Computed values

Q: What does transition-state theory on ωB97M(2)//PBE0-D3(BJ) give for the gas-phase reaction SbH2(tBu) → SbH + isobutane (remark: not checked against measurements; the products need a change of spin)?
A: The log10 of the first-order rate coefficient at the high-pressure limit, in s⁻¹, at 200 °C is -6.5, the log10 of the first-order rate coefficient at the high-pressure limit, in s⁻¹, at 300 °C is -3.0 and the log10 of the first-order rate coefficient at the high-pressure limit, in s⁻¹, at 400 °C is -0.5.

Q: What does transition-state theory on PBE0-D3(BJ) give for the gas-phase reaction Si(vinyl)Cl3 → SiHCl3 + C2H2 (remark: not checked against measurements)?
A: The log10 of the first-order rate coefficient at the high-pressure limit, in s⁻¹, at 200 °C is -28.2, the log10 of the first-order rate coefficient at the high-pressure limit, in s⁻¹, at 300 °C is -21.0 and the log10 of the first-order rate coefficient at the high-pressure limit, in s⁻¹, at 400 °C is -15.8.

Q: What does transition-state theory on ωB97M(2)//PBE0-D3(BJ) give for the gas-phase reaction AsH2(SMe) → AsH + MeSH (remark: not checked against measurements; the products need a change of spin)?
A: The log10 of the first-order rate coefficient at the high-pressure limit, in s⁻¹, at 200 °C is -6.6, the log10 of the first-order rate coefficient at the high-pressure limit, in s⁻¹, at 300 °C is -3.0 and the log10 of the first-order rate coefficient at the high-pressure limit, in s⁻¹, at 400 °C is -0.5.

Q: What does transition-state theory on r²SCAN-D4//PBE0-D3(BJ) give for the gas-phase reaction SiMe2(NMe2)2 → SiHMe2(NMe2) + MeN=CH2 (remark: not checked against measurements)?
A: The log10 of the first-order rate coefficient at the high-pressure limit, in s⁻¹, at 200 °C is -21.3, the log10 of the first-order rate coefficient at the high-pressure limit, in s⁻¹, at 300 °C is -15.3 and the log10 of the first-order rate coefficient at the high-pressure limit, in s⁻¹, at 400 °C is -11.1.

Q: What does transition-state theory on ωB97M(2)//PBE0-D3(BJ) give for the gas-phase reaction BiH2(CF3) → BiH + CHF3 (remark: not checked against measurements; the products need a change of spin)?
A: The log10 of the first-order rate coefficient at the high-pressure limit, in s⁻¹, at 200 °C is -5.0, the log10 of the first-order rate coefficient at the high-pressure limit, in s⁻¹, at 300 °C is -1.8 and the log10 of the first-order rate coefficient at the high-pressure limit, in s⁻¹, at 400 °C is 0.5.

Q: What does transition-state theory on CCSD(T)//PBE0-D3(BJ) give for the gas-phase reaction SnH3(hmds) → SnH2 + SiMe3(NHSiMe3) (hmds: bis(trimethylsilyl)amido) (remark: not checked against measurements)?
A: The log10 of the first-order rate coefficient at the high-pressure limit, in s⁻¹, at 200 °C is -8.3, the log10 of the first-order rate coefficient at the high-pressure limit, in s⁻¹, at 300 °C is -4.6 and the log10 of the first-order rate coefficient at the high-pressure limit, in s⁻¹, at 400 °C is -1.9.

Q: What does transition-state theory on ωB97M(2)//PBE0-D3(BJ) give for the gas-phase reaction BCl2(NHMe) → BHCl2 + HN=CH2 (remark: not checked against measurements)?
A: The log10 of the first-order rate coefficient at the high-pressure limit, in s⁻¹, at 200 °C is -18.1, the log10 of the first-order rate coefficient at the high-pressure limit, in s⁻¹, at 300 °C is -12.6 and the log10 of the first-order rate coefficient at the high-pressure limit, in s⁻¹, at 400 °C is -8.8.

Task: estimate the transition-state theory on ωB97M-V//PBE0-D3(BJ) result for the gas-phase reaction Sn(OEt)4 → SnH(OEt)3 + MeCHO (remark: not checked against measurements).
Answer: log10 of the first-order rate coefficient at the high-pressure limit, in s⁻¹, at 200 °C -8.3, log10 of the first-order rate coefficient at the high-pressure limit, in s⁻¹, at 300 °C -4.5 and log10 of the first-order rate coefficient at the high-pressure limit, in s⁻¹, at 400 °C -1.8

Q: What does transition-state theory on CCSD(T)//PBE0-D3(BJ) give for the gas-phase reaction CaEt2 → CaHEt + C2H4 (remark: not checked against measurements; the saddle lies below the separated products)?
A: The log10 of the first-order rate coefficient at the high-pressure limit, in s⁻¹, at 200 °C is 4.6, the log10 of the first-order rate coefficient at the high-pressure limit, in s⁻¹, at 300 °C is 6.2 and the log10 of the first-order rate coefficient at the high-pressure limit, in s⁻¹, at 400 °C is 7.3.

Task: estimate the transition-state theory on CCSD(T)//PBE0-D3(BJ) result for the gas-phase reaction BiH2(OiPr) → BiH3 + Me2CO (remark: not checked against measurements).
Answer: log10 of the first-order rate coefficient at the high-pressure limit, in s⁻¹, at 200 °C -9.1, log10 of the first-order rate coefficient at the high-pressure limit, in s⁻¹, at 300 °C -5.2 and log10 of the first-order rate coefficient at the high-pressure limit, in s⁻¹, at 400 °C -2.4

Task: estimate the transition-state theory on CCSD(T)//PBE0-D3(BJ) result for the gas-phase reaction SiCl3(O2CH) → SiHCl3 + CO2 (remark: not checked against measurements).
Answer: log10 of the first-order rate coefficient at the high-pressure limit, in s⁻¹, at 200 °C -14.5, log10 of the first-order rate coefficient at the high-pressure limit, in s⁻¹, at 300 °C -9.7 and log10 of the first-order rate coefficient at the high-pressure limit, in s⁻¹, at 400 °C -6.3

Task: estimate the transition-state theory on r²SCAN-D4//PBE0-D3(BJ) result for the gas-phase reaction SnMe3(NHMe) → SnHMe3 + HN=CH2 (remark: not checked against measurements).
Answer: log10 of the first-order rate coefficient at the high-pressure limit, in s⁻¹, at 200 °C -13.6, log10 of the first-order rate coefficient at the high-pressure limit, in s⁻¹, at 300 °C -9.0 and log10 of the first-order rate coefficient at the high-pressure limit, in s⁻¹, at 400 °C -5.7

Q: What does transition-state theory on CCSD(T)//PBE0-D3(BJ) give for the gas-phase reaction Zn(iPr)2 → ZnH(iPr) + propene (remark: not checked against measurements)?
A: The log10 of the first-order rate coefficient at the high-pressure limit, in s⁻¹, at 200 °C is -7.5, the log10 of the first-order rate coefficient at the high-pressure limit, in s⁻¹, at 300 °C is -3.9 and the log10 of the first-order rate coefficient at the high-pressure limit, in s⁻¹, at 400 °C is -1.3.

Q: What does transition-state theory on CCSD(T)//PBE0-D3(BJ) give for the gas-phase reaction GaMe2(nBu) → GaHMe2 + C4H8 (C4H8: 1-butene) (remark: not checked against measurements)?
A: The log10 of the first-order rate coefficient at the high-pressure limit, in s⁻¹, at 200 °C is -2.4, the log10 of the first-order rate coefficient at the high-pressure limit, in s⁻¹, at 300 °C is 0.3 and the log10 of the first-order rate coefficient at the high-pressure limit, in s⁻¹, at 400 °C is 2.3.

Task: estimate the transition-state theory on CCSD(T)//ωB97M-V result for the gas-phase reaction TaEt5 → TaHEt4 + C2H4 (remark: not checked against measurements; the saddle lies below the separated products).
Answer: log10 of the first-order rate coefficient at the high-pressure limit, in s⁻¹, at 200 °C 2.0, log10 of the first-order rate coefficient at the high-pressure limit, in s⁻¹, at 300 °C 3.9 and log10 of the first-order rate coefficient at the high-pressure limit, in s⁻¹, at 400 °C 5.2

Task: estimate the transition-state theory on CCSD(T)//ωB97M-V result for the gas-phase reaction HfCpEt3 → HfCpHEt2 + C2H4 (remark: not checked against measurements; the saddle lies below the separated products).
Answer: log10 of the first-order rate coefficient at the high-pressure limit, in s⁻¹, at 200 °C -0.9, log10 of the first-order rate coefficient at the high-pressure limit, in s⁻¹, at 300 °C 1.4 and log10 of the first-order rate coefficient at the high-pressure limit, in s⁻¹, at 400 °C 3.0

Q: What does transition-state theory on PBE0-D3(BJ) give for the gas-phase reaction W(NtBu)2(NMe2)2 → W(NtBu)2H(NMe2) + MeN=CH2 (remark: not checked against measurements)?
A: The log10 of the first-order rate coefficient at the high-pressure limit, in s⁻¹, at 200 °C is -11.6, the log10 of the first-order rate coefficient at the high-pressure limit, in s⁻¹, at 300 °C is -7.4 and the log10 of the first-order rate coefficient at the high-pressure limit, in s⁻¹, at 400 °C is -4.4.

Q: What does transition-state theory on CCSD(T)//PBE0-D3(BJ) give for the gas-phase reaction Sn(iPr)(NMe2)3 → SnH(NMe2)3 + propene (remark: not checked against measurements)?
A: The log10 of the first-order rate coefficient at the high-pressure limit, in s⁻¹, at 200 °C is -20.6, the log10 of the first-order rate coefficient at the high-pressure limit, in s⁻¹, at 300 °C is -14.6 and the log10 of the first-order rate coefficient at the high-pressure limit, in s⁻¹, at 400 °C is -10.4.

Task: estimate the transition-state theory on ωB97M(2)//PBE0-D3(BJ) result for the gas-phase reaction GeH3(OiPr) → GeH4 + Me2CO (remark: not checked against measurements).
Answer: log10 of the first-order rate coefficient at the high-pressure limit, in s⁻¹, at 200 °C -16.5, log10 of the first-order rate coefficient at the high-pressure limit, in s⁻¹, at 300 °C -11.4 and log10 of the first-order rate coefficient at the high-pressure limit, in s⁻¹, at 400 °C -7.7

Q: What does transition-state theory on ωB97M(2)//PBE0-D3(BJ) give for the gas-phase reaction SbH2(NEt2) → SbH2(NHEt) + C2H4 (remark: not checked against measurements)?
A: The log10 of the first-order rate coefficient at the high-pressure limit, in s⁻¹, at 200 °C is -15.8, the log10 of the first-order rate coefficient at the high-pressure limit, in s⁻¹, at 300 °C is -10.7 and the log10 of the first-order rate coefficient at the high-pressure limit, in s⁻¹, at 400 °C is -7.1.

Q: What does transition-state theory on ωB97M(2)//PBE0-D3(BJ) give for the gas-phase reaction ZnCl(NHtBu) → ZnCl(NH2) + Me2C=CH2 (remark: not checked against measurements)?
A: The log10 of the first-order rate coefficient at the high-pressure limit, in s⁻¹, at 200 °C is -18.3, the log10 of the first-order rate coefficient at the high-pressure limit, in s⁻¹, at 300 °C is -12.8 and the log10 of the first-order rate coefficient at the high-pressure limit, in s⁻¹, at 400 °C is -8.9.

Q: What does transition-state theory on r²SCAN-D4//PBE0-D3(BJ) give for the gas-phase reaction PH2(OiPr) → PH2(OH) + propene (remark: not checked against measurements)?
A: The log10 of the first-order rate coefficient at the high-pressure limit, in s⁻¹, at 200 °C is -9.8, the log10 of the first-order rate coefficient at the high-pressure limit, in s⁻¹, at 300 °C is -5.6 and the log10 of the first-order rate coefficient at the high-pressure limit, in s⁻¹, at 400 °C is -2.7.

Task: estimate the transition-state theory on PBE0-D3(BJ) result for the gas-phase reaction SnH3Br → SnH2 + HBr (remark: not checked against measurements; the saddle lies below the separated products).
Answer: log10 of the first-order rate coefficient at the high-pressure limit, in s⁻¹, at 200 °C -5.9, log10 of the first-order rate coefficient at the high-pressure limit, in s⁻¹, at 300 °C -2.4 and log10 of the first-order rate coefficient at the high-pressure limit, in s⁻¹, at 400 °C 0.0

Q: What does transition-state theory on ωB97M-V//PBE0-D3(BJ) give for the gas-phase reaction Sc(OMe)3 → ScH(OMe)2 + HCHO (remark: not checked against measurements; the saddle lies below the separated products)?
A: The log10 of the first-order rate coefficient at the high-pressure limit, in s⁻¹, at 200 °C is -11.1, the log10 of the first-order rate coefficient at the high-pressure limit, in s⁻¹, at 300 °C is -6.0 and the log10 of the first-order rate coefficient at the high-pressure limit, in s⁻¹, at 400 °C is -2.4.

Q: What does transition-state theory on r²SCAN-D4//PBE0-D3(BJ) give for the gas-phase reaction SiH2Cl2 → SiCl2 + H2 (remark: not checked against measurements)?
A: The log10 of the first-order rate coefficient at the high-pressure limit, in s⁻¹, at 200 °C is -18.7, the log10 of the first-order rate coefficient at the high-pressure limit, in s⁻¹, at 300 °C is -13.0 and the log10 of the first-order rate coefficient at the high-pressure limit, in s⁻¹, at 400 °C is -9.0.

Q: What does transition-state theory on ωB97M-V give for the gas-phase reaction Mo(O)HBr3 → MoOBr2 + HBr (remark: not checked against measurements; unsure, as CCSD(T) disagrees; the program warned about an electronic state; the products need a change of spin)?
A: The log10 of the first-order rate coefficient at the high-pressure limit, in s⁻¹, at 200 °C is 7.0, the log10 of the first-order rate coefficient at the high-pressure limit, in s⁻¹, at 300 °C is 8.2 and the log10 of the first-order rate coefficient at the high-pressure limit, in s⁻¹, at 400 °C is 9.0.

Q: What does transition-state theory on ωB97M-V//PBE0-D3(BJ) give for the gas-phase reaction SiCl3(StBu) → SiCl3(SH) + Me2C=CH2 (remark: not checked against measurements)?
A: The log10 of the first-order rate coefficient at the high-pressure limit, in s⁻¹, at 200 °C is -5.7, the log10 of the first-order rate coefficient at the high-pressure limit, in s⁻¹, at 300 °C is -2.2 and the log10 of the first-order rate coefficient at the high-pressure limit, in s⁻¹, at 400 °C is 0.2.

Task: estimate the transition-state theory on ωB97M(2)//PBE0-D3(BJ) result for the gas-phase reaction ZnH(NMe2) → ZnH2 + MeN=CH2 (remark: not checked against measurements).
Answer: log10 of the first-order rate coefficient at the high-pressure limit, in s⁻¹, at 200 °C -6.2, log10 of the first-order rate coefficient at the high-pressure limit, in s⁻¹, at 300 °C -2.7 and log10 of the first-order rate coefficient at the high-pressure limit, in s⁻¹, at 400 °C -0.2

Task: estimate the transition-state theory on ωB97M(2)//PBE0-D3(BJ) result for the gas-phase reaction Zr(NEt2)(OMe)3 → Zr(NHEt)(OMe)3 + C2H4 (remark: not checked against measurements).
Answer: log10 of the first-order rate coefficient at the high-pressure limit, in s⁻¹, at 200 °C -17.3, log10 of the first-order rate coefficient at the high-pressure limit, in s⁻¹, at 300 °C -11.9 and log10 of the first-order rate coefficient at the high-pressure limit, in s⁻¹, at 400 °C -8.1

Q: What does transition-state theory on ωB97M-V//PBE0-D3(BJ) give for the gas-phase reaction GaEtCl2 → GaHCl2 + C2H4 (remark: not checked against measurements)?
A: The log10 of the first-order rate coefficient at the high-pressure limit, in s⁻¹, at 200 °C is -9.7, the log10 of the first-order rate coefficient at the high-pressure limit, in s⁻¹, at 300 °C is -5.8 and the log10 of the first-order rate coefficient at the high-pressure limit, in s⁻¹, at 400 °C is -3.0.

Task: estimate the transition-state theory on ωB97M(2)//PBE0-D3(BJ) result for the gas-phase reaction TeHMe → Te + CH4 (remark: not checked against measurements; the products need a change of spin).
Answer: log10 of the first-order rate coefficient at the high-pressure limit, in s⁻¹, at 200 °C -5.7, log10 of the first-order rate coefficient at the high-pressure limit, in s⁻¹, at 300 °C -2.3 and log10 of the first-order rate coefficient at the high-pressure limit, in s⁻¹, at 400 °C 0.0

Q: What does transition-state theory on ωB97M(2)//PBE0-D3(BJ) give for the gas-phase reaction Zr(OiPr)4 → Zr(OH)(OiPr)3 + propene (remark: not checked against measurements)?
A: The log10 of the first-order rate coefficient at the high-pressure limit, in s⁻¹, at 200 °C is -16.4, the log10 of the first-order rate coefficient at the high-pressure limit, in s⁻¹, at 300 °C is -11.2 and the log10 of the first-order rate coefficient at the high-pressure limit, in s⁻¹, at 400 °C is -7.4.